Calculated properties

InLa2H2 [I4/mmm, No. 139]
functional: r2SCAN
net magnetization: 0.00 μB per atom

Ni3Ca2O8 [C2/m, No. 12]
functional: HSE06
computed Eg (direct): 2.70 eV

GaZnAgTe3 [P-4, No. 81]
functional: r²SCAN+rVV10
V/N: 29.4 Å³ per atom

Hf11N12 [P-1, No. 2], interstitial F atom
functional: r2SCAN
F–host binding energy for a single guest atom: 1.68 eV
relaxation volume of one F interstitial: 7.0 Å3
total magnetic moment of the cell with one extra F atom relative to the pristine cell: 0.00 Bohr magnetons

Co2ZrB2(105) [I4/mmm, No. 139], spin-unpolarized
functional: r2SCAN
surface energy σ: 2.89 J/m²

Fe5Mn5Si6 [Amm2, No. 38]
functional: r2SCAN
net magnetization: 1.53 μB per atom

CuNi3La3 [Cmcm, No. 63]
functional: r2SCAN
net magnetization: 0.00 μB per atom

Sn3Zn3Cu6Se4S8 [Cm, No. 8]
functional: r2SCAN
V/N: 20.8 Å³ per atom